Computed values

With GGA-PBEsol, we obtain for CaMn2P2 (I4/mmm) (ferromagnetic (110) planes stacked antiferromagnetically) a calculated density of 4.905 g cm⁻³ and an average distance from each atom to its closest neighbor of 2.376 Å.
Calculations on Al2Ga2BP5 (R3m) (R3m ordered phase, 29% dissimilar pairs) with HSE yield a calculated density of 3.204 g cm⁻³, an average distance from each atom to its closest neighbor of 2.240 Å, a lattice parameter along the a axis of 3.736 Å and a lattice parameter c of 92.39 Å.
Calculations on Ag2AlSbSe4 (Cmme) with r²SCAN yield a calculated density of 6.384 g cm⁻³, an average distance from each atom to its closest neighbor of 2.667 Å, a lattice parameter along the a axis of 7.910 Å, a b-axis length of 11.34 Å, a lattice parameter c of 7.890 Å and a mean distance d_avg of the 6 nearest atoms from the Al site of 2.688 Å.
Calculations on ordered Pb3Zn2Se2Te0.5S2.5 (Pm) with r²SCAN yield a calculated density of 6.634 g cm⁻³, an average distance from each atom to its closest neighbor of 2.641 Å, a lattice parameter along the a axis of 7.124 Å, a b-axis length of 4.117 Å, a lattice parameter c of 17.99 Å and a cell angle beta (conventional cell) of 90.04 deg.
Calculations on MgV2S4 (Fd-3m) with r²SCAN yield a calculated density of 3.162 g cm⁻³, an average distance from each atom to its closest neighbor of 2.419 Å, a lattice parameter along the a axis of 10.22 Å and a mean distance d_avg of the 4 nearest atoms from the S site of 2.439 Å.
With r²SCAN+D3(BJ), we obtain for C12H4F4Cl2O2 (P-1) a calculated density of 1.833 g cm⁻³, an average distance from each atom to its closest neighbor of 1.267 Å, a lattice parameter along the a axis of 5.649 Å, a b-axis length of 5.708 Å, a lattice parameter c of 9.395 Å and a mean distance between the Cl site and its first-shell neighbors of 1.708 Å.
With GGA-PBEsol, we obtain for ScNi4Li (F-43m) a calculated density of 6.394 g cm⁻³, an average distance from each atom to its closest neighbor of 2.492 Å, a lattice parameter along the a axis of 6.678 Å and a mean distance d_avg of the 16 nearest atoms from the Li site of 2.799 Å.
With r²SCAN, we obtain for Mn2IrRu2PtAl2 (P-4m2) a calculated density of 11.49 g cm⁻³, an average distance from each atom to its closest neighbor of 2.598 Å, a lattice parameter along the a axis of 4.256 Å, a lattice parameter c of 6.010 Å and a mean distance d_avg of the 8 nearest atoms from the Ru site of 2.605 Å.